Crystal & Space group & System & Method & Remark & Result & observed \\
\hline
hexagonal hafnium osmium boride (HfOsB) & P-62m, no. 189 & - & r2SCAN meta-GGA & - & average volume per atom 13.1 Å³/atom & - \\
cubic erbium gold antimonide (Er$_{3}$Au$_{3}$Sb$_{4}$) & I-43d, no. 220 & - & r2SCAN meta-GGA & 4f moments left out & magnetic moment per atom 0.00 μB/atom & - \\
cubic cesium potassium scandium fluoride (Cs$_{2}$KScF$_{6}$) & Fm-3m, no. 225 & - & r2SCAN meta-GGA & - & electronic dielectric permittivity ε$_{el}$ (r2SCAN meta-GGA) 2.22 & - \\
W2Re3Co3B4 & Pm & no spin & r2SCAN meta-GGA & - & heat of formation -0.21 eV atom⁻¹ & - \\
perovskite manganese metagermanate & - & - & r2SCAN meta-GGA & - & mass density 6.05 g/cc; atomization energy per atom 4.94 eV atom⁻¹ & MnGeO3 (orthopyroxene, Pbca): density 4.777 g/cm³ (calculated from lattice constants, X-ray diffraction) \\
monoclinic barium molybdenum oxide (BaMo$_{2}$O$_{4}$) & P2/c, no. 13 & - & r2SCAN+U & - & magnetic moment per atom 0.00 μB/atom & - \\
NaLiSiH6 & P-31c & - & r2SCAN meta-GGA & - & mass density 1.22 g/cc; E$_{hull}$ (compound itself excluded from the hull) -3 meV/atom; atomization energy per atom 2.54 eV atom⁻¹ & - \\
rhombohedral intermetallic HfFe$_{5}$ & R-3m, no. 166 & - & r2SCAN meta-GGA & - & max. atomic moment 3.14 Bohr magnetons; saturation magnetization 1.71 T; magnitude of the spin polarization at the Fermi level 11 %; FM stabilisation energy against the most favourable competing order 116 meV per magnetic atom & - \\